Simulation summary

MgRuIrGe (magnesium ruthenium iridium germanide) (space group F$\bar{4}$3m) | optB88-vdW | density of states N(E) averaged over approximately E$_{F}$ ± 0.4 eV 0.435 states/eV per atom
CoAsS (space group Pmn2$_{1}$) | vdW-DF-cx | density of states N(E) averaged over approximately E$_{F}$ ± 0.4 eV 0.154 states/eV per atom
Nb4MoCN4 (space group P3m1) | DFT (LDA) | density of states N(E) averaged over approximately E$_{F}$ ± 0.4 eV 0.199 states/eV per atom
L12 Fe3Pt (space group Pm-3m), Mn substituting for Fe, 1 in 24 | HISS (remark: doubtful: the cell isn't fully relaxed) | density of states N(E) averaged over approximately E$_{F}$ ± 0.4 eV 0.311 states/eV per atom | spin polarization P close to the Fermi level -39.09 % | total magnetic moment per cell 80.13 μB | highest spin moment of any atom 4.302 μB
Ru$_{2}$ZnO$_{6}$ (ruthenium zinc oxide) (space group P4$_{2}$/mnm) | TM | density of states N(E) averaged over approximately E$_{F}$ ± 0.4 eV 0.580 states/eV per atom
K$_{3}$ZnF$_{6}$ (potassium zinc fluoride) (space group I4/m), Sr$_{K}$ defect (8-fold site), 1 in every 9 substituted | r2SCAN+D3(BJ)-ATM+SOC | density of states N(E) averaged over approximately E$_{F}$ ± 0.4 eV 0.508 states/eV per atom
Sc$_{4}$SbTe$_{3}$S (space group Cm) | DFT (LDA) | density of states N(E) averaged over approximately E$_{F}$ ± 0.4 eV 0.345 states/eV per atom
IrCo$_{2}$Ga intermetallic (space group F$\bar{4}$3m), Au$_{Co}$ defect (next to 4 Co and 4 Ir), 1 in every 16 substituted | DFT-r2SCAN | density of states N(E) averaged over approximately E$_{F}$ ± 0.4 eV 0.611 states/eV per atom | spin polarization P close to the Fermi level -51.55 % | total magnetic moment per cell 27.84 μB | highest spin moment of any atom 2.022 μB
Zr$_{4}$Co$_{7}$Ge$_{6}$ (zirconium cobalt germanide) (space group Im$\bar{3}$m), v$_{Co}^{×}$ defect (4-fold site), 34-atom simulation cell | DFT-HSE06 | density of states N(E) averaged over approximately E$_{F}$ ± 0.4 eV 0.355 states/eV per atom
SnSi$_{5}$ (tin silicide) (space group Cmc2$_{1}$), In$_{Si}$ defect (site 2 of 5), 1 in every 30 substituted | DFT-r2SCAN | density of states N(E) averaged over approximately E$_{F}$ ± 0.4 eV 0.091 states/eV per atom
Ru2GeSi (space group Fm-3m) | DFT-PBEsol | density of states N(E) averaged over approximately E$_{F}$ ± 0.4 eV 0.198 states/eV per atom
AgPd$_{5}$InSb (silver palladium indium antimonide) (space group I4mm) | optB88-vdW | density of states N(E) averaged over approximately E$_{F}$ ± 0.4 eV 0.429 states/eV per atom
ordered Hf$_{0.5}$Ti$_{0.5}$N (space group P6$_{3}$/mmc), Hf$_{Ti}^{×}$ defect, 32-atom simulation cell | rev-vdW-DF2 | density of states N(E) averaged over approximately E$_{F}$ ± 0.4 eV 0.140 states/eV per atom
Y$_{2}$NiAl$_{8}$ intermetallic (space group P4/mmm), Al$_{Y}^{×}$ defect, 33-atom simulation cell | optB88-vdW | density of states N(E) averaged over approximately E$_{F}$ ± 0.4 eV 0.342 states/eV per atom
VNbO$_{4}$ (vanadium niobium oxide) (space group Pmma) | DFT-PBEsol | density of states N(E) averaged over approximately E$_{F}$ ± 0.4 eV 0.458 states/eV per atom | spin polarization P close to the Fermi level 40.36 % | highest spin moment of any atom 1.122 μB
CoCu intermetallic (space group P3m1), Fe$_{Co}$ defect (site 4 of 4), 6.25% Fe doping | DFT-PBEsol | density of states N(E) averaged over approximately E$_{F}$ ± 0.4 eV 0.729 states/eV per atom | spin polarization P close to the Fermi level -44.64 % | total magnetic moment per cell 26.08 μB | highest spin moment of any atom 2.494 μB